First-principles data

With r2SCAN+rVV10, we obtain for one Ne atom in amorphous phase of Ga2O3 (at one cell's bottleneck, in a ring of 4 Ga and 4 O atoms, centred 2.03 Å from the nearest atom of the undisturbed glass, closest contact Ne to O 2.20 Å, at the transition state) (remark: a learned potential made the glass) a Bader charge of Ne of -0.06 e, a largest displacement of an atom of the glass of 0.33 Å and a strain energy of the glass of 0.59 eV.

With r2SCAN+rVV10, we obtain for one Ne atom in amorphous phase of GeS2 (TS geometry at one supercell's bottleneck, centred 2.69 Å from the nearest atom of the empty host, with a closest Ne–S contact of 2.78 Å) (remark: a learned potential made the glass; the top is approximate, as no saddle converged) a Bader charge of Ne of -0.04 e, a largest displacement of an atom of the glass of 0.36 Å and a strain energy of the glass of 0.06 eV.

Calculations on one Ne atom in amorphous phase of Y2Si2O7 (site of lowest insertion energy in one supercell, nearest atom of the unperturbed glass 2.56 Å from its center, tightest contact Ne–O 2.64 Å, thermal motion neglected) with r2SCAN+rVV10 (remark: a learned potential made the glass) yield a Bader charge of Ne of -0.04 e, a largest displacement of an atom of the glass of 0.13 Å and a strain energy of the glass of 0.02 eV.

Calculations on one Ne atom in amorphous phase of LaAlO3 (at one cell's bottleneck, in a ring of 1 Al, 3 La and 4 O atoms, centred 1.43 Å from the nearest atom of the undisturbed glass, closest contact Ne to O 2.36 Å, at the transition state) with r2SCAN+rVV10 (remark: a learned potential made the glass; bonds of the glass change; the top is approximate, as no saddle converged) yield a Bader charge of Ne of -0.06 e, a largest displacement of an atom of the glass of 1.02 Å and a strain energy of the glass of 1.26 eV.